Simulation summary

r²SCAN gives tetragonal TlCu4S3 in P4/mmm a ρ of 6.58 g/cc, an energy relative to the most stable decomposition products of 6 meV atom⁻¹, a cohesion energy of 3.62 eV per atom and a total density of states (TDOS) at EF of 0.45 per eV per atom. r²SCAN gives monoclinic CaHf2N3 in C2/m a ρ of 9.86 g/cc, a cohesion energy of 6.70 eV per atom and a total density of states (TDOS) at EF of 0.182 per eV per atom. r²SCAN gives Ti6Sn7O26 in P21/c a ρ of 5.82 g/cc, an energy relative to the most stable decomposition products of 14 meV atom⁻¹ and a cohesion energy of 5.73 eV per atom. r²SCAN predicts that cubic Mg2Cu3Zn in P4_332 has a ρ of 5.86 g/cc, an energy relative to the most stable decomposition products of -5 meV atom⁻¹, a cohesion energy of 2.94 eV per atom and a total density of states (TDOS) at EF of 0.45 per eV per atom. r²SCAN gives monoclinic TaO(AsO4) in C2 a ρ of 6.42 g/cc, an energy relative to the most stable decomposition products of 22 meV atom⁻¹ and a cohesion energy of 5.78 eV per atom. r2SCAN+rVV10 predicts that KB4N4 in R3m has a ρ of 1.43 g/cc, an energy relative to the most stable decomposition products of 53 meV atom⁻¹, a cohesion energy of 6.23 eV per atom and a total density of states (TDOS) at EF of 0.10 per eV per atom. r2SCAN+rVV10 gives trigonal AgAuHg in P3m1 a ρ of 15.10 g/cc, an energy relative to the most stable decomposition products of 76 meV atom⁻¹, a cohesion energy of 2.55 eV per atom and a total density of states (TDOS) at EF of 0.24 per eV per atom. r²SCAN predicts that trigonal Cu5Te4 in P-3m1 has a ρ of 6.85 g/cc, an energy relative to the most stable decomposition products of 31 meV atom⁻¹, a cohesion energy of 3.23 eV per atom and a total density of states (TDOS) at EF of 0.35 per eV per atom. rev-vdW-DF2 gives orthorhombic Ag4Br in Cmcm a ρ of 8.17 g/cc, an energy relative to the most stable decomposition products of 43 meV atom⁻¹ and a total density of states (TDOS) at EF of 0.21 per eV per atom. r2SCAN+rVV10 predicts that tetragonal K(BF4)Xe2 in I-4 (no spin) has a ρ of 2.46 g/cc and a cohesion energy of 3.72 eV per atom. r2SCAN+U predicts that orthorhombic Cs2NiO3 in Cmcm has a ρ of 5.43 g/cc and an energy relative to the most stable decomposition products of 135 meV atom⁻¹. r2SCAN+rVV10 predicts that tetragonal thulium disulfide in P4/nmm has a ρ of 6.91 g/cc, an energy relative to the most stable decomposition products of 71 meV atom⁻¹ and a total density of states (TDOS) at EF of 0.12 per eV per atom. r²SCAN predicts that tetragonal ScNb13N in P4/mmm has a ρ of 8.08 g/cc, an energy relative to the most stable decomposition products of 58 meV atom⁻¹, a cohesion energy of 6.39 eV per atom and a total density of states (TDOS) at EF of 1.28 per eV per atom. r2SCAN+U predicts that orthorhombic CmTiMoO6 in Pna2_1 has a ρ of 7.42 g/cc and an energy relative to the most stable decomposition products of 14 meV atom⁻¹. r2SCAN+rVV10 predicts that TlNbI3Br2Cl in P1 has a ρ of 4.94 g/cc, an energy relative to the most stable decomposition products of 33 meV atom⁻¹ and a cohesion energy of 3.07 eV per atom. As measured, BaMnO3 (β, hexagonal, P63/mmc) has a density of 6.07 g/cm³ (pycnometry). r2SCAN+U predicts that 2H-barium manganite in P6_3/mmc has a ρ of 5.83 g/cc and an energy relative to the most stable decomposition products of -25 meV atom⁻¹. r²SCAN predicts that tetragonal Co3PtGa4 in P4/mmm has a ρ of 10.77 g/cc, an energy relative to the most stable decomposition products of 66 meV atom⁻¹, a cohesion energy of 4.17 eV per atom and a total density of states (TDOS) at EF of 0.28 per eV per atom. r²SCAN predicts that KSr2V4Si2N11 in P4bm has a ρ of 3.76 g/cc, an energy relative to the most stable decomposition products of 56 meV atom⁻¹ and a cohesion energy of 5.38 eV per atom. r²SCAN gives RaBa4Nb2O9 in I4mm a ρ of 6.74 g/cc, an energy relative to the most stable decomposition products of 12 meV atom⁻¹, a cohesion energy of 5.96 eV per atom and a total density of states (TDOS) at EF of 0.19 per eV per atom. r²SCAN gives tetragonal ZnIn3Pb3 in P4/nmm a ρ of 8.84 g/cc, an energy relative to the most stable decomposition products of 24 meV atom⁻¹, a cohesion energy of 2.43 eV per atom and a total density of states (TDOS) at EF of 0.44 per eV per atom. r²SCAN gives hexagonal ordered Sn0.5Ge0.5Te in P6_3mc a ρ of 5.67 g/cc, an energy relative to the most stable decomposition products of 10 meV atom⁻¹ and a cohesion energy of 3.06 eV per atom. r²SCAN predicts that cubic TaCoSi in F-43m has a ρ of 10.18 g/cc, an energy relative to the most stable decomposition products of 63 meV atom⁻¹ and a cohesion energy of 6.40 eV per atom. r²SCAN gives hexagonal LiTaO2 in P6_3/mmc a ρ of 9.63 g/cc, an energy relative to the most stable decomposition products of -28 meV atom⁻¹ and a cohesion energy of 6.39 eV per atom. vdW-DF3-opt2 predicts that HfTe4 in P21/m has a ρ of 7.06 g/cc and an energy relative to the most stable decomposition products of 28 meV atom⁻¹. When Ga2GeO5 (Pnnm) is measured, the density is 4.98 g/cm³. r²SCAN gives Ga2GeO5 in P-1 a ρ of 5.74 g/cc, an energy relative to the most stable decomposition products of 12 meV atom⁻¹ and a cohesion energy of 4.94 eV per atom. r²SCAN gives cubic Mg3TiO4 in Pm-3m a ρ of 3.96 g/cc, an energy relative to the most stable decomposition products of 182 meV atom⁻¹, a cohesion energy of 5.40 eV per atom and a total density of states (TDOS) at EF of 0.15 per eV per atom. r2SCAN+rVV10 gives monoclinic Na4CdP2 in Cc a ρ of 3.02 g/cc, an energy relative to the most stable decomposition products of 16 meV atom⁻¹ and a cohesion energy of 2.29 eV per atom. r²SCAN predicts that YbO in Fm-3m has a ρ of 11.56 g/cc, an energy relative to the most stable decomposition products of -152 meV atom⁻¹ and a cohesion energy of 5.61 eV per atom. r2SCAN+rVV10 gives tetragonal BeSnSb2 in I-42d a ρ of 5.54 g/cc, an energy relative to the most stable decomposition products of -18 meV atom⁻¹ and a cohesion energy of 3.26 eV per atom. r²SCAN gives orthorhombic LiGdTi2O6 in Cmc2_1 a ρ of 5.21 g/cc, an energy relative to the most stable decomposition products of 60 meV atom⁻¹ and a cohesion energy of 6.48 eV per atom. r²SCAN predicts that tetragonal RbNaMgSb in P4/nmm has a ρ of 2.90 g/cc, an energy relative to the most stable decomposition products of 47 meV atom⁻¹, a cohesion energy of 2.03 eV per atom and a total density of states (TDOS) at EF of 0.15 per eV per atom. r²SCAN predicts that monoclinic CoNi4Zn2Si8 in C2/m (no spin) has a ρ of 5.47 g/cc, a cohesion energy of 4.57 eV per atom and a total density of states (TDOS) at EF of 0.326 per eV per atom.